At the r2SCAN meta-GGA level, Zr on Al's site next to interstitial N in wurtzite AlN in P63mc (in its lowest form at each charge) (remark: not checked against measurements) shows a lowest principal value of the elastic dipole (positive if it expands the crystal) (charge +1, Fermi level at the valence band top) of 20.4 eV, a middle principal value of the elastic dipole (positive if it expands the crystal) (charge +1, Fermi level at the valence band top) of 22.0 eV and a highest principal value of the elastic dipole (positive if it expands the crystal) (charge +1, Fermi level at the valence band top) of 31.7 eV.

According to r2SCAN meta-GGA, Sb on Si's site next to a vacancy of Si in 3C-SiC in F-43m (in the lowest form on its migration path) (remark: not checked against measurements) has a lowest principal value of the elastic dipole (positive if it expands the crystal) (charge +1, Fermi level at the valence band top) of -20.8 eV, a middle principal value of the elastic dipole (positive if it expands the crystal) (charge +1, Fermi level at the valence band top) of 0.8 eV and a highest principal value of the elastic dipole (positive if it expands the crystal) (charge +1, Fermi level at the valence band top) of 14.0 eV.